r2SCAN+rVV10 predicts that a C atom (bonded to 2 C and O) of intact adsorbed acetylacetone (enol) on bare (10-10) face of AlN (coverage = 1.08/nm2) (remark: at best metastable, as a reacted form is lower) has a shortest bond length C-C of 1.35 Å, a longest bond length C-C of 1.49 Å, a bond length C-O of 1.35 Å and a height above the adsorbate-free surface's top heavy atom of 2.5 Å. r2SCAN+rVV10 with PBEsol's Born charges and ε∞ predicts that anatase TiO2 with 6 Ti replaced by Hf in a supercell of 8 formula units (single quasirandom cell, relaxed to σ = 0, SG C2/m, ideal anatase axes a ≤ b, one domain, 0 K, constant strain) (remark: this method missed its lab check) has a permittivity between fields of ±1 MV/cm (along a) of 21.3, a polarization induced by 1 MV/cm (along a) of 1.80 μC/cm² and an energy density stored at 1 MV/cm (along a) of 0.90 J/cm³. r2SCAN+rVV10 predicts that 6-atom Mo cluster on the TiN(111) surface terminated with a monolayer of O substituting for the next N layer (lowest-energy isomer identified, without surface reaction) (remark: this method missed its lab check; the program warned about an electronic state; an idealized termination) has an energy to detach one atom as an isolated adatom of 1.41 eV. HSE predicts that interstitial H near the interface of Al2O3 on As-terminated In0.5Ga0.5As(001) (in In0.5Ga0.5As at a distance of 1.3 Å from its lower As-terminated (001) interface with Al2O3 (no. 2), 1-fold As-coordinated at q = +1, 1-fold at q = -1) (remark: one site in one model) has a net spin moment (charge state -1) of 0.00 μB, a length of the H atom's shortest bond, to As (charge state -1) of 1.516 Å and an intrinsic atomic orbital (IAO) charge of the H atom (charge state -1) of 0.02 e. LC-ωPBE-D3(BJ)/SMD//B3LYP-D4 predicts that the aqueous cleavage of the Si-Ge bond of Si(GeH3)(OH)2-GeH3 (a cluster model of SiGe) by water (helped by NH3) (3 further explicit waters, etchant at 1 mol/L, associative path) (remark: this method missed its lab check; the change with temperature is unreliable; ωB97M-V's barriers for Ge and SiGe are far above those from measured etch rates) has a log10 of the Eyring rate per bond in s⁻¹ (80 °C, 1 mol/L of etchant) of 2.6. HSE06-D3(BJ)//r2SCAN+rVV10 gives the reaction BH3(g) + H* → BH2* + H2(g) (exchange with a surface group; the two bonds swap partners) at a surface Si atom on H-covered Si0.5Ge0.5(001)-2×1, strained to the lattice of Si (−2.0%) (2.36 nm² cell) (remark: not checked against measurements; one random arrangement of the alloy; other bonds change too) a reaction energy (from the separated reactants to the separated products) of -0.11 eV, a reaction energy (from the separated reactants to the adsorbed products, before desorption) of -0.20 eV and a desorption energy of the gaseous product of 0.08 eV. DD-r2SCAN gives a Li(i)-V(Si) pair in quartz (SiO2) (P3221, No. 154) (charge-state-specific ground-state geometry) (remark: the supercell may bias an open shell's anisotropy; not checked against measurements) a lowest principal value of the elastic dipole (positive if it expands the crystal) (charge -2, Fermi level at the valence band top) of -6.6 eV, a middle principal value of the elastic dipole (positive if it expands the crystal) (charge -2, Fermi level at the valence band top) of 3.6 eV and a highest principal value of the elastic dipole (positive if it expands the crystal) (charge -2, Fermi level at the valence band top) of 9.3 eV. PBEsol on HSE06 geometries predicts that the V(P) defect in GaP (gallium phosphide) (charge -2, spin 1/2, about C2 symmetry, nucleus: P with 4 Ga at 2.35 to 2.56 Å, 2.56 Å from the atom with the most spin, mean of 2 alike) (remark: this charge is never the stable one) has a net spin on the atom (in its Voronoi cell) of 0.052 electrons. ωB97M-V//ωB97X-D3(BJ) gives gaseous C8H10N (SMILES [CH2]N(C)c1ccccc1) (remark: not checked against measurements) an adiabatic electron affinity of 0.24 eV. r2SCAN on HSE06 geometries gives the Ni(In) defect in cubic In2O3 (charge -1, spin 1, on the In site with 6 O at a mean 2.18 Å, about S6 symmetry, nucleus: Ni with 6 O at 2.15 Å, part of the defect and with the most spin) (remark: not checked against measurements) a quadrupole coupling eQVzz/h of ⁶¹Ni of 0.10 MHz. HSE predicts that F interstitial in a metal–insulator–metal stack of amorphous HfO2 with Pt(111) electrodes (1.9 Å from the outermost atomic plane of the electrode at interface 1, 9.9×10¹³ cm⁻²) (remark: one site in one model; only metastable here; run without spin; only its sign was checked against measurements) has a shift of the electron barrier (positive if the effective work function rises) of 0.08 eV. optB88-vdW//rev-vdW-DF2 gives CH2CHCH2 adsorbed on Ru(0001) (remark: the same calculation in rev-vdW-DF2 missed its lab check) a formation energy (against CH4(g) and H2(g)) of 1.79 eV.